DFT results

## 4H-silicon carbide, beryllium-nitrogen pair (Be_Si–N_C), 4H polytype, charge 0, spin 1/2, on the hexagonal site of C and the hexagonal site of Si, about Cs symmetry, nucleus: C with 1 Be at 1.81 Å and 3 Si at 1.85 to 1.87 Å, 3.17 Å from the atom with the most spin, mean of 2 alike
r2SCAN on HSE06 geometries results
N↑ − N↓ in the atom's Voronoi cell: 0.065 electrons

## cubic Y2O3 in Ia-3, Sn on Y's site, charge -2, spin 1/2, on the Y site with 6 O at a mean 2.28 Å, about C3 symmetry, nucleus: Sn with 3 O at 2.39 to 2.40 Å, part of the defect and with the most spin
DFT-HSE06 results
remark: this charge is never the stable one
N↑ − N↓ in the atom's Voronoi cell: 0.427 electrons
PAW-sphere s spin population of the atom: -0.007 electrons
PAW-sphere p spin population of the atom: 0.235 electrons
atomic d spin population ρ_d (PAW sphere): 0.007 electrons
f-orbital spin population in the atom's PAW sphere: 0.001 electrons

## monoclinic hafnium oxide, silicon-strontium pair (Si_Hf–Sr_Hf), charge -1, spin 1/2, about C1 symmetry, nucleus: Hf with 7 O at 2.01 to 2.33 Å, 2.1 Å from the atom with the most spin
DFT-HSE06 results
remark: this charge is never the stable one
N↑ − N↓ in the atom's Voronoi cell: -0.002 electrons
atomic d spin population ρ_d (PAW sphere): -0.002 electrons

## monoclinic ZrO2 in P21/c, Al on Zr's site next to interstitial H, charge -1, spin 1/2, about C1 symmetry, nucleus: Zr with 7 O at 2.08 to 2.25 Å, 3.31 Å from the atom with the most spin
r2SCAN on HSE06 geometries results
remark: this charge is never the stable one
N↑ − N↓ in the atom's Voronoi cell: 0.121 electrons

## HfZrO4 in Pc, Ga on Hf's site next to W on Hf's site, polar orthorhombic phase, Hf and Zr in alternate (001) planes, charge 0, spin 1/2, about C1 symmetry, nucleus: Hf with 7 O at 2.02 to 2.27 Å, 3.77 Å from the atom with the most spin
r2SCAN on HSE06 geometries results
N↑ − N↓ in the atom's Voronoi cell: 0.004 electrons

## silicon, boron-tellurium pair (B_Si–Te_Si), charge 0, spin 1/2, about Cs symmetry, nucleus: Si with 4 Si at 2.36 Å, 8.13 Å from the atom with the most spin
r2SCAN on HSE06 geometries results
remark: the cell is far too small for this state; sensitive to the k-mesh
N↑ − N↓ in the atom's Voronoi cell: 0.005 electrons